Calculations on cubic V2MoRu [No. 225] with WC (remark: doubtful) yield a mean Fermi velocity of 3.035 10⁵ m/s.
With HSE, we obtain for tetragonal MgAu2Sn [No. 123] (remark: doubtful) a mean Fermi velocity of 11.28 10⁵ m/s.
Calculations on cubic Nb2CrCu [No. 225] with HSE (remark: doubtful) yield a mean Fermi velocity of 4.627 10⁵ m/s.
Calculations on V2MoFe [Fm-3m] with r2SCAN-L (remark: doubtful) yield a mean Fermi velocity of 2.460 10⁵ m/s.
Calculations on orthorhombic In [No. 63] with HSE12s (remark: doubtful) yield a mean Fermi velocity of 14.97 10⁵ m/s.
With r²SCAN, we obtain for tetragonal TiTaIn2 [No. 123] (remark: doubtful) a mean Fermi velocity of 3.924 10⁵ m/s.
Calculations on orthorhombic WMoRh2 [No. 65] with GGA-PBEsol (remark: doubtful) yield a mean Fermi velocity of 6.199 10⁵ m/s.
With HISS+SOC, we obtain for tetragonal PtAgCu [No. 107] (remark: doubtful) a mean Fermi velocity of 11.17 10⁵ m/s.
Calculations on orthorhombic AgCuIn2 [No. 38] with r2SCAN+SOC (remark: doubtful) yield a mean Fermi velocity of 11.94 10⁵ m/s.
With HSE03, we obtain for CdCuZn2 [P4/mmm] (remark: doubtful) a mean Fermi velocity of 13.69 10⁵ m/s.
With LDA, we obtain for tetragonal Hf2RhNi [No. 123] (remark: doubtful) a mean Fermi velocity of 4.013 10⁵ m/s.
Calculations on rhombohedral BaCuAs2 [No. 166] with GGA-PBEsol (remark: doubtful) yield a mean Fermi velocity of 5.018 10⁵ m/s.
Calculations on Ag3Cu [P4/mmm] with HSE (remark: doubtful) yield a mean Fermi velocity of 14.42 10⁵ m/s.
With HSE, we obtain for L12 Pt3Ag [No. 221] (+0.8% uniaxial strain along [001]) a mean Fermi velocity of 5.505 10⁵ m/s, an energy relative to the unstrained cell of 0.401 meV/atom and a uniaxial stress, positive in tension of 0.961 GPa.
Calculations on tetragonal InSb [No. 141] with SOGGA (remark: doubtful) yield a mean Fermi velocity of 11.43 10⁵ m/s.
Calculations on trigonal VTaP2 [No. 164] (on the lattice of VWP2) with HSE (remark: doubtful) yield a mean Fermi velocity of 3.482 10⁵ m/s.
With HSE, we obtain for SrMg2Lu [P4/mmm] (remark: doubtful) a mean Fermi velocity of 4.395 10⁵ m/s.
With vdW-DF-cx, we obtain for tetragonal InAs [No. 129] a mean Fermi velocity of 5.198 10⁵ m/s.
Calculations on tetragonal SrGa2Bi [No. 123] (on the lattice of SrSn2Bi) with GGA-PBEsol (remark: doubtful) yield a mean Fermi velocity of 5.910 10⁵ m/s.
With HSE03, we obtain for orthorhombic PdNiAuIn [No. 47] (-1% biaxial strain in the (001) plane) (remark: doubtful) a mean Fermi velocity of 6.300 10⁵ m/s.
With r2SCAN+SOC, we obtain for tetragonal PtZn2Ga [No. 123] (remark: doubtful) a mean Fermi velocity of 9.768 10⁵ m/s.
Calculations on tetragonal Pd2AgZn [No. 123] with AM05 (remark: doubtful) yield a mean Fermi velocity of 9.679 10⁵ m/s.
With SOGGA, we obtain for Ta2AgAl [I4/mmm] (remark: doubtful) a mean Fermi velocity of 4.396 10⁵ m/s and a Drude plasma energy (along c) of 3.603 eV.
With r²SCAN, we obtain for tetragonal LaZrCo2 [No. 123] (remark: doubtful) a mean Fermi velocity of 2.521 10⁵ m/s.
Calculations on NiAs-type ScTe [P63/mmc] with LDA (remark: doubtful) yield a mean Fermi velocity of 3.177 10⁵ m/s.
Calculations on tetragonal Zr2AuCu [No. 123] with LDA yield a mean Fermi velocity of 2.539 10⁵ m/s.
With r2SCAN+rVV10, we obtain for tetragonal Pd2AgSn [No. 123] (on the lattice of Au2AgSn) (remark: doubtful) a mean Fermi velocity of 7.259 10⁵ m/s.
Calculations on orthorhombic Ba3La [No. 65] with HSE (remark: doubtful) yield a mean Fermi velocity of 2.638 10⁵ m/s.
With HSE, we obtain for trigonal CV2 [No. 164] (-2.4% uniaxial strain along [11-20]) (remark: doubtful) a mean Fermi velocity of 3.191 10⁵ m/s.
Calculations on Y2PdAg [P4/mmm] with optB88-vdW (remark: doubtful) yield a mean Fermi velocity of 4.591 10⁵ m/s.
Calculations on Ca2LaSc [P4mm] with LDA (remark: doubtful) yield a mean Fermi velocity of 1.596 10⁵ m/s.
With HISS+SOC, we obtain for tetragonal Cd2PtAg [No. 123] (remark: doubtful) a mean Fermi velocity of 12.22 10⁵ m/s.